Simulation summary

compound	case	method	remark	result
a-InGaZnO4 obtained at a quenching rate of 270 K ps⁻¹	O atom (bonded to 2 Ga and 1 Zn at 1.86 to 1.96 Å), quenched structure 1, no defects	r2SCAN with semicore states	such values missed their lab check; a learned potential made the glass	quadrupole coupling C_Q of ¹⁷O 5.44 MHz
amorphous In-Ga-Zn-O (In:Ga:Zn = 4:2:3)	O atom (bonded to 2 In and 2 Zn; 3.70 Å from the defect) at an O vacancy holding one H (charge +1; as H on metal; the missing O was bonded to 3 In and 1 Zn; nearest metals In at 1.9 Å, Zn at 2.0 Å, In at 2.5 Å, In at 3.1 Å and Zn at 3.5 Å)	LAK on r2SCAN geometries	such values missed their lab check; a learned potential made the glass; the sign means little, as η is near 1	quadrupole coupling C_Q of ¹⁷O 2.61 MHz
amorphous In-Ga-Zn oxide (In:Ga:Zn = 1:3:2)	O atom (bonded to 1 In, 1 Ga and 1 Zn; to 1 In, 1 Ga and 2 Zn without the defect; 2.54 Å from the defect) at an O vacancy (charge 0; the missing O was bonded to 1 In, 1 Ga and 2 Zn; nearest metals Ga at 1.4 Å, Zn at 1.4 Å, In at 2.5 Å, Zn at 2.7 Å and Zn at 3.4 Å)	DFT-r2SCAN	such values missed their lab check; a learned potential made the glass	quadrupole coupling C_Q of ¹⁷O 3.65 MHz; field-gradient asymmetry η 0.33